Simulation summary

- diamond cubic Si (space group Fd$\bar{3}$m), pair made of bismuth at a substitutional site and tellurium at a substitutional site, charge 0, spin 1/2, about C3v symmetry, nucleus: Si with 4 Si at 2.36 Å, 4.48 Å from the atom with the most spin, mean of 3 alike, the lower in isotropic coupling's size of 2 such: PBEsol on HSE06 geometries (remark: probably depends on the cell's size) net spin within the atom's Voronoi cell 0.002 electrons